First-principles data

LAK on r²SCAN geometries run on InGaZnO4 (amorphous), O atom (bonded to 1 In, 1 Ga and 1 Zn; 2.93 Å from the defect) at an O vacancy holding two H (charge +2; as one H on metal and a hydroxyl; the missing O was bonded to 3 In; nearest metals In at 2.0 Å, In at 2.1 Å, In at 2.3 Å, Zn at 3.1 Å and In at 3.2 Å) (remark: such values missed their lab check; a learned potential made the glass) finished: ¹⁷O NMR quadrupolar coupling parameter C_Q = 3.75 MHz